r2SCAN meta-GGA run on Sc2AsS (P63/mmc) finished: formation energy per atom = -1.88 eV atom⁻¹